Simulation summary

formula  system  functional  remark  result
Al(CH3CH(CH2)CH3)2(acac) adsorbed on Al-terminated NiAl(100)  acac: acetylacetonate  rev-vdW-DF2  -  shortest interfacial C–Al bond, adsorbate C to surface Al 2.20 Å; shortest interfacial O–Al bond, adsorbate O to surface Al 1.90 Å; adsorbate Al–C bond length 1.99 Å; longest carbon-carbon bond length in the adsorbate 1.54 Å; maximum Al-O bond length within the adsorbate 1.89 Å; maximum C-O bond length within the adsorbate 1.47 Å
CO adsorbed on a clean amorphous Al2O3 surface  adsorbed as the whole molecule, 0.90 per square nanometre  r2SCAN+rVV10  one small patch, and a learned potential made the glass  closest bonding distance of adsorbate C to surface Al 2.14 Å; largest-magnitude change in C-O bond length on adsorption (signed) -0.004 Å
CH3N(CH2)CH3 on Al-terminated Ni2Al3(10-11)  -  rev-vdW-DF2  -  shortest interfacial C–Al bond, adsorbate C to surface Al 2.06 Å; shortest interfacial N–Al bond, adsorbate N to surface Al 2.12 Å; maximum C-N bond length within the adsorbate 1.52 Å
cyclo[C(CH3)CH2CH2CHCH] adsorbed on Al-terminated D023-ZrAl3(110)  -  rev-vdW-DF2  -  shortest interfacial C–Al bond, adsorbate C to surface Al 2.05 Å; longest carbon-carbon bond length in the adsorbate 1.55 Å
CCHCHCHCCC adsorbed on Al/Ru-terminated RuAl(110)  -  rev-vdW-DF2  -  shortest interfacial C–Al bond, adsorbate C to surface Al 2.09 Å; shortest interfacial C–Ru bond, adsorbate C to surface Ru 1.98 Å; longest carbon-carbon bond length in the adsorbate 1.40 Å
CH2CHCHCCH2 on the Al/Cu-terminated η2-CuAl(001) surface, with a the longest and b the shortest cell axis  -  rev-vdW-DF2  -  shortest interfacial C–Al bond, adsorbate C to surface Al 2.03 Å; longest carbon-carbon bond length in the adsorbate 1.44 Å